Crystal, Symmetry, System, Theory, Remark, Result
Li2FeBr4, Cmmm, "neutral Br vacancy (4-fold site), 28-atom cell", r2SCAN+rVV10, "doubtful: the run may have ended in a false, metastable or unconverged electronic or spin state", largest spin moment on one atom 3.474 μB
NbOBrI2, C2, "Va_I^0 defect (site 1 of 2), cell size N_atoms = 30", rVV10, "doubtful: differences from other cells or methods may come from unequal k-meshes, smearings or other settings", largest spin moment on one atom 0.189 μB
FeCaO2Cl, C2/m, -, HSE06, -, largest spin moment on one atom 4.176 μB
Cr2Ta2O11, R-3m, "H_O defect (site 3 of 3), 1-in-22 replacement", r2SCAN+rVV10, "doubtful: differences from other cells or methods may come from unequal k-meshes, smearings or other settings", largest spin moment on one atom 0.815 μB
Li3RuO4, P2/c, -, LDA, -, largest spin moment on one atom 1.602 μB
Mn2Rb3Br7, I4/mmm, -, r2SCAN, not the ground state, largest spin moment on one atom 4.616 μB
CoMnO4, Imma, "(110) slab, 6.0 Å thick layer", HISS, -, largest spin moment on one atom 2.826 μB
CrSCl, Pmmn, -, MS-B86bl, -, largest spin moment on one atom 2.995 μB
RuMnSe2, P-4m2, "ultrathin sheet, 1-layer", HSE06+D3(BJ), doubtful, largest spin moment on one atom 3.843 μB
Sr3MnN3, Cmcm, -, r2SCAN+rVV10, -, largest spin moment on one atom 1.656 μB
D019 PtCo3, -, "(0001) slab, 8.2 Å thick layer", PBEsol, -, largest spin moment on one atom 1.851 μB
1T-VBr2, -, "ultrathin sheet, 1-layer", r2SCAN+D3(BJ)+SOC, not the ground state, "largest spin moment on one atom 2.687 μB; largest orbital moment on one atom, in size 0.008 μB"
Ti2TaNb3Mn6, I4mm, -, PBEsol, doubtful, largest spin moment on one atom 0.131 μB
SnHgRbCs, Amm2, "Va_Hg^0 defect, cell size N_atoms = 32", LDA, -, largest spin moment on one atom 0.000 μB
RhLiRbF6, P312, -, HLE16, -, largest spin moment on one atom 0.713 μB
SmOF, Pnma, -, HISS, -, largest spin moment on one atom 4.872 μB
CrHgF6, R-3, -, GAM, -, largest spin moment on one atom 2.107 μB
Ni4Fe5Mn, P4mm, -, HSE06, -, largest spin moment on one atom 3.735 μB
A-Gd2O3, -, "(11-20) slab, 3.7 Å thick layer", HISS, -, largest spin moment on one atom 6.878 μB
Mn2Cr3FeO8, R-3m, -, PBEsol, -, largest spin moment on one atom 3.700 μB
scheelite VGdO4, -, "(001) slab, 8.5 Å thick layer", r2SCAN, -, largest spin moment on one atom 6.937 μB
MnCsBr3, P63/mmc, "(10-10) slab, 13.1 Å thick layer", PBEsol, not the ground state, largest spin moment on one atom 4.449 μB
double perovskite PtNiLa2O6, -, -, HSE12s, -, largest spin moment on one atom 1.783 μB
CuMoO4-III, P-1, -, optPBE-vdW, not the ground state, largest spin moment on one atom 0.590 μB